LaO$_2$Y [No. 166] by DFT-PBEsol → V/N 20.3 A^3/atom
ScCoNi2B2 [Cccm] by MACE-MPA-0 (machine-learned potential) (remark: doubtful: the cell and its end members may not have kept one structure) → energy of mixing ΔE$_{mix}$ (reference states: ScCo$_3$B$_2$ and ScNi$_3$B$_2$, both in space group P6/mmm) -7.895 meV/atom